r2SCAN+rVV10 predicts that one NO molecule in amorphous organosilicate dielectric (SiCOH) with a CH2 bridge fraction of 0.25 (model composition Si32C16O48H32) (at one cell's bottleneck, in a ring of 10 Si, 3 C and 7 O atoms, centred 1.62 Å from the nearest atom of the undisturbed glass, closest contact O to H 2.10 Å, at the transition state) (remark: the glass is a bond-switching model; the search can miss sites where the gas takes an electron or reacts) has a harmonic wavenumber of the guest with the glass held still (highest mode) of 1940 cm-1, a harmonic wavenumber of the guest with the glass held still (2nd highest mode) of 290 cm-1, a harmonic wavenumber of the guest with the glass held still (3rd highest mode) of 240 cm-1, a harmonic wavenumber of the guest with the glass held still (4th highest mode) of 150 cm-1 and a harmonic wavenumber of the guest with the glass held still (5th highest mode) of 140 cm-1.

r2SCAN+rVV10 predicts that one CH4 molecule in densified amorphous SiO2 (at one cell's bottleneck, in a ring of 10 Si and 10 O atoms, centred 2.04 Å from the nearest atom of the undisturbed glass, closest contact H to O 2.18 Å, at the transition state) (remark: the glass is a bond-switching model) has a harmonic wavenumber of the guest with the glass held still (13th highest mode) of 250 cm-1 and a harmonic wavenumber of the guest with the glass held still (14th highest mode) of 250 cm-1.

r2SCAN+rVV10 gives one CO2 molecule in amorphous silicon oxycarbide with 9% C and no H (modelled as Si42C10O64) (at one cell's lowest site, centred 2.86 Å from the nearest atom of the undisturbed glass, closest contact C to O 2.86 Å, at rest) (remark: the glass is a bond-switching model; for the intact gas, which may also react with the glass) a harmonic wavenumber of the guest with the glass held still (7th highest mode) of 80 cm-1, a harmonic wavenumber of the guest with the glass held still (8th highest mode) of 70 cm-1 and a harmonic wavenumber of the guest with the glass held still (9th highest mode) of 50 cm-1.

r2SCAN+rVV10 predicts that one H2 molecule in non-crystalline sp² BN (at the top of the barrier in one periodic cell's bottleneck, closest contact 1.50 Å between H of the gas and N of the glass, opening centred 1.6 Å from the nearest atom of the undisturbed structure) (remark: the glass is a bond-switching model; for the intact gas, which may also react with the glass; the gas reacts beyond the saddle) has a harmonic wavenumber of the guest with the glass held still (highest mode) of 3680 cm-1, a harmonic wavenumber of the guest with the glass held still (2nd highest mode) of 1210 cm-1, a harmonic wavenumber of the guest with the glass held still (3rd highest mode) of 1000 cm-1, a harmonic wavenumber of the guest with the glass held still (4th highest mode) of 890 cm-1 and a harmonic wavenumber of the guest with the glass held still (5th highest mode) of 750 cm-1.

r2SCAN+rVV10 predicts that one CH4 molecule in methyl-terminated OSG (SiCOH) with Me/Si ≈ 0.67 (Si27C18O45H54 cell) (TS structure, migration bottleneck in one model cell, d(center–nearest atom) = 1.77 Å in the pristine glass, shortest contact r(H···H) = 2.15 Å) (remark: the glass is a bond-switching model; the gas only turns or shifts at the saddle; one of the path's saddles is unconfirmed, so the barrier may be too low; a lower path may be missing; the top is approximate, as no saddle converged) has a harmonic wavenumber of the guest with the glass held still (highest mode) of 3160 cm-1, a harmonic wavenumber of the guest with the glass held still (2nd highest mode) of 3140 cm-1, a harmonic wavenumber of the guest with the glass held still (3rd highest mode) of 3130 cm-1, a harmonic wavenumber of the guest with the glass held still (4th highest mode) of 3020 cm-1, a harmonic wavenumber of the guest with the glass held still (5th highest mode) of 1550 cm-1 and a harmonic wavenumber of the guest with the glass held still (6th highest mode) of 1550 cm-1.

r2SCAN+rVV10 predicts that one HF molecule in Si4O5N2 (amorphous) (guest stationary in the most stable position of one cell, its centre 2.57 Å from the nearest atom of the empty glass, nearest guest–host pair H–O at 1.63 Å) (remark: a learned potential made the glass; for the intact gas, which may also react with the glass) has a harmonic wavenumber of the guest with the glass held still (highest mode) of 3450 cm-1, a harmonic wavenumber of the guest with the glass held still (2nd highest mode) of 790 cm-1, a harmonic wavenumber of the guest with the glass held still (3rd highest mode) of 710 cm-1, a harmonic wavenumber of the guest with the glass held still (4th highest mode) of 210 cm-1, a harmonic wavenumber of the guest with the glass held still (5th highest mode) of 120 cm-1 and a harmonic wavenumber of the guest with the glass held still (6th highest mode) of 60 cm-1.

r2SCAN+rVV10 gives one H2O molecule in hydrogenated amorphous carbon (a-C:H) with 36% H (modelled as C96H54) (at one cell's lowest site, centred 2.38 Å from the nearest atom of the undisturbed glass, closest contact H to H 2.19 Å, at rest) (remark: the glass is a bond-switching model; for the intact gas, which may also react with the glass) a harmonic wavenumber of the guest with the glass held still (highest mode) of 3780 cm-1, a harmonic wavenumber of the guest with the glass held still (2nd highest mode) of 3620 cm-1, a harmonic wavenumber of the guest with the glass held still (3rd highest mode) of 1600 cm-1, a harmonic wavenumber of the guest with the glass held still (4th highest mode) of 530 cm-1, a harmonic wavenumber of the guest with the glass held still (5th highest mode) of 370 cm-1 and a harmonic wavenumber of the guest with the glass held still (6th highest mode) of 190 cm-1.

r2SCAN+rVV10 predicts that one NO molecule in FSG (SiOF) with 7 at.% F (modeled as Si36F8O68) (guest stationary in the most stable position of one cell, its centre 2.82 Å from the nearest atom of the empty glass, nearest guest–host pair O–F at 2.89 Å) (remark: the glass is a bond-switching model; the search can miss sites where the gas takes an electron or reacts) has a harmonic wavenumber of the guest with the glass held still (highest mode) of 2000 cm-1, a harmonic wavenumber of the guest with the glass held still (2nd highest mode) of 130 cm-1, a harmonic wavenumber of the guest with the glass held still (3rd highest mode) of 90 cm-1, a harmonic wavenumber of the guest with the glass held still (4th highest mode) of 80 cm-1 and a harmonic wavenumber of the guest with the glass held still (5th highest mode) of 50 cm-1.

r2SCAN+rVV10 gives one NH3 molecule in amorphous SiOCN network in which 11% of the atoms are hydrogen (simulation cell Si40O40N18C10H14) (transition state at the bottleneck of one cell, ring of 10 Si, 4 C and 6 O atoms, centered 1.13 Å from the nearest atom of the unperturbed glass, shortest contact H–H 1.95 Å) (remark: the glass is a bond-switching model) a harmonic wavenumber of the guest with the glass held still (7th highest mode) of 530 cm-1, a harmonic wavenumber of the guest with the glass held still (8th highest mode) of 330 cm-1, a harmonic wavenumber of the guest with the glass held still (9th highest mode) of 290 cm-1, a harmonic wavenumber of the guest with the glass held still (10th highest mode) of 210 cm-1 and a harmonic wavenumber of the guest with the glass held still (11th highest mode) of 170 cm-1.

r2SCAN+rVV10 predicts that one CO2 molecule in organosilicate glass (SiCOH) with CH3/Si = 1/3 (Si30C10O55H30 model) (at the top of the barrier in one periodic cell's bottleneck, closest contact 2.35 Å between O of the gas and H of the glass, opening centred 2.36 Å from the nearest atom of the undisturbed structure) (remark: the glass is a bond-switching model; one of the path's saddles is unconfirmed, so the barrier may be too low) has a harmonic wavenumber of the guest with the glass held still (highest mode) of 2420 cm-1, a harmonic wavenumber of the guest with the glass held still (2nd highest mode) of 1360 cm-1, a harmonic wavenumber of the guest with the glass held still (3rd highest mode) of 630 cm-1, a harmonic wavenumber of the guest with the glass held still (4th highest mode) of 620 cm-1, a harmonic wavenumber of the guest with the glass held still (5th highest mode) of 220 cm-1 and a harmonic wavenumber of the guest with the glass held still (6th highest mode) of 170 cm-1.

r2SCAN+rVV10 predicts that one Ne atom in amorphous SiBCN with 8% H (modelled as Si28B24N54C8H10) (at one cell's lowest site, centred 2.47 Å from the nearest atom of the undisturbed glass, closest contact Ne to H 2.49 Å, at rest) (remark: the glass is a bond-switching model) has a harmonic wavenumber of the guest with the glass held still (highest mode) of 60 cm-1, a harmonic wavenumber of the guest with the glass held still (2nd highest mode) of 50 cm-1 and a harmonic wavenumber of the guest with the glass held still (3rd highest mode) of 30 cm-1.

r2SCAN+rVV10 predicts that one NH3 molecule in hydrogenated amorphous silicon, with 10% H (modelled as H12Si108) (at one cell's bottleneck, in a ring of 12 Si atoms, centred 2.25 Å from the nearest atom of the undisturbed glass, closest contact H to H 1.79 Å, at the transition state) (remark: a learned potential made the glass; bonds of the glass change; for the intact gas, which may also react with the glass; another electronic state may be lower; a lower path may be missing) has a harmonic wavenumber of the guest with the glass held still (highest mode) of 3450 cm-1, a harmonic wavenumber of the guest with the glass held still (2nd highest mode) of 3430 cm-1, a harmonic wavenumber of the guest with the glass held still (3rd highest mode) of 3290 cm-1, a harmonic wavenumber of the guest with the glass held still (4th highest mode) of 1560 cm-1, a harmonic wavenumber of the guest with the glass held still (5th highest mode) of 1530 cm-1 and a harmonic wavenumber of the guest with the glass held still (6th highest mode) of 1040 cm-1.